Measurements on SnTe (Fm-3m) find a density of 6.48 g/cm³ and a cohesive energy of 568 kJ/mol (heats of formation). Within r²SCAN+rVV10, tin telluride (SnTe) (P6_3/mmc, no. 194) is found to have a theoretical density of 6.41 g/cc, an E_coh of 3.14 eV/atom and a DOS(EF) of 0.225 per eV per atom.

calcium beryllium carbide (CaBeC) (P2_1/c, no. 14) was studied in r²SCAN+rVV10, where its theoretical density equals 2.66 g/cc and its E_coh equals 4.76 eV/atom.

As measured, PbZrO3 (Pbam) has a density of 8.3 g/cm³. PbZrO3 (Pnma) was studied in r²SCAN+rVV10, where its theoretical density equals 8.22 g/cc, its decomposition energy ΔEd (compound minus competing phases) equals 35 meV per atom and its E_coh equals 6.28 eV/atom.

Within r²SCAN, RbTaO2(OH)2 (Pnma, no. 62) is found to have a theoretical density of 6.12 g/cc, a decomposition energy ΔEd (compound minus competing phases) of 4 meV per atom and an E_coh of 5.27 eV/atom.

Pb2ThGe2O8 (R-3m, no. 166) was studied in r²SCAN+rVV10, where its theoretical density equals 8.38 g/cc, its decomposition energy ΔEd (compound minus competing phases) equals 115 meV per atom and its E_coh equals 5.50 eV/atom.

Within r²SCAN, Na2AlBS4 (I-4) is found to have a theoretical density of 2.26 g/cc, a decomposition energy ΔEd (compound minus competing phases) of 53 meV per atom and an E_coh of 4.08 eV/atom.

CaBi2Sb2O9 (Fmm2, no. 42) was studied in r²SCAN, where its theoretical density equals 7.46 g/cc, its decomposition energy ΔEd (compound minus competing phases) equals 62 meV per atom and its E_coh equals 4.41 eV/atom.

Within r²SCAN, Ra2YSbO6 (Fm-3m) is found to have a theoretical density of 8.14 g/cc, a decomposition energy ΔEd (compound minus competing phases) of -121 meV per atom and an E_coh of 5.55 eV/atom.

niobium technetium telluride (Nb4TcTe4) (I4/m, no. 87) was studied in r²SCAN, where its theoretical density equals 7.84 g/cc, its decomposition energy ΔEd (compound minus competing phases) equals 99 meV per atom, its E_coh equals 4.99 eV/atom and its DOS(EF) equals 0.66 per eV per atom.

intermetallic Ba2SrIn3 (P-3m1, no. 164) was studied in r²SCAN, where its theoretical density equals 5.28 g/cc and its E_coh equals 2.69 eV/atom.

Experimentally, TiO(SO4) (phase not stated) has a density of 2.96 g/cm³. Within r²SCAN+rVV10, TiO(SO4) (Pnma, no. 62) is found to have a theoretical density of 3.21 g/cc, a decomposition energy ΔEd (compound minus competing phases) of 23 meV per atom and an E_coh of 5.42 eV/atom.

As measured, CaCN2 (trigonal, R-3m) has a density of 2.29 g/cm³ (293 K). CaCN2 (P6_3/mmc, no. 194) was studied in GGA-PBEsol, where its theoretical density equals 2.33 g/cc.

Within GGA-PBE, lutetium iridium hydride (LuIrH3) (Pm-3m, no. 221) is found to have a theoretical density of 12.68 g/cc, a decomposition energy ΔEd (compound minus competing phases) of 75 meV per atom, an E_coh of 4.05 eV/atom and a DOS(EF) of 0.27 per eV per atom.

Within r²SCAN, intermetallic RbHg3 (P6_3/mmc, no. 194) is found to have a theoretical density of 8.61 g/cc, a decomposition energy ΔEd (compound minus competing phases) of 18 meV per atom, an E_coh of 0.77 eV/atom and a DOS(EF) of 0.51 per eV per atom.

zirconium copper silicide (ZrCuSi) (P6_3/mmc, no. 194) was studied in r²SCAN, where its theoretical density equals 6.41 g/cc, its E_coh equals 5.42 eV/atom and its DOS(EF) equals 0.463 per eV per atom.

Within r²SCAN+rVV10, Na2GeSeCl2 (Pmn2_1, no. 31) is found to have a theoretical density of 3.28 g/cc and an E_coh of 3.41 eV/atom.

CaI3(SCN) (Pmn2_1, no. 31) was studied in r²SCAN, where its theoretical density equals 3.57 g/cc, its decomposition energy ΔEd (compound minus competing phases) equals 192 meV per atom and its E_coh equals 3.64 eV/atom.

Within r²SCAN, Na2Li4Br3Cl3 (P4mm, no. 99) is found to have a theoretical density of 2.79 g/cc, a decomposition energy ΔEd (compound minus competing phases) of 32 meV per atom and an E_coh of 3.26 eV/atom.

Within r²SCAN+rVV10, Ca7Hg5O6Br12 (P2_1/m, no. 11) is found to have a theoretical density of 5.23 g/cc, a decomposition energy ΔEd (compound minus competing phases) of 13 meV per atom and an E_coh of 3.63 eV/atom.

ordered Ta0.5Nb0.5SeCl (P3m1, no. 156) was studied in r²SCAN+D4, where its theoretical density equals 6.59 g/cc.

Experimentally, Zn2P2S6 (C2/m) has a density of 3.207 g/cm³ (monoclinic, calculated from X-ray cell). Within optB86b-vdW, Zn2P2S6 (C2/m, no. 12) is found to have a theoretical density of 3.22 g/cc and a decomposition energy ΔEd (compound minus competing phases) of 0 meV per atom.

terbium nickel silicide (TbNi2Si6) (Cmcm, no. 63) was studied in r²SCAN, where its theoretical density equals 5.37 g/cc, its decomposition energy ΔEd (compound minus competing phases) equals 78 meV per atom and its DOS(EF) equals 0.19 per eV per atom.

FeSeS (P2_13, no. 198) was studied in r²SCAN, where its theoretical density equals 6.35 g/cc and its E_coh equals 3.75 eV/atom.

Within r²SCAN, barium aluminum niobium oxide (Ba2AlNbO6) (Fm-3m, no. 225) is found to have a theoretical density of 6.42 g/cc, a decomposition energy ΔEd (compound minus competing phases) of 10 meV per atom and an E_coh of 6.34 eV/atom.